Simulation summary

Compound & Space group & System & Method & Remark & Result \\
\hline
VMn2Si & P4/mmm & - & TM & - & net moment 0.24 μB/atom \\
CaCdNb$_{4}$O$_{12}$ & #12 & under uniaxial strain of -1.5% in the [010] direction & PBEsol & doubtful & hole mass (harmonic mean over directions) 1.381 m_e \\
RuNiAl$_{2}$ & #123 & - & PBEsol & - & elastic Debye temperature 558.5 K \\
CdSn4S2Te3 & I4/mmm & - & PET-MAD-S 1.6 (machine-learned potential) & - & energy of formation -0.32 eV/atom \\
Nb$_{6}$Au$_{7}$ & #166 & - & PET-OMat-S (machine-learned potential) & - & shear modulus (Hill average) 29.92 GPa; Young's modulus (Hill average) 84.73 GPa; elastic constant C11 209.7 GPa; elastic constant C12 158.4 GPa; elastic constant C13 131.5 GPa; elastic constant C33 248.0 GPa \\
In$_{4}$GaB$_{2}$Sb$_{7}$ & #44 & - & MACE-MPA-0 (machine-learned potential) & - & energy of formation 0.14 eV/atom \\
Hf$_{4}$TeSe$_{3}$ & #1 & - & r²SCAN & - & energy relative to the C2 order -7.080 meV/atom \\
Al$_{2}$MoC$_{2}$ & #187 & - & WC & - & density of states within about 0.2 eV of the Fermi level 0.413 states/eV per atom \\